DFT results

An O atom (bonded to 2 Ga and 1 Zn at 1.82 to 2.10 Å) in a-InGaZnO4 at a low density of 4.75 g/cm³ (quenched sample no. 4, free of defects) was studied in LAK on r2SCAN geometries (remark: such values missed their lab check; a learned potential made the glass), where its C_Q(¹⁷O) equals 4.94 MHz.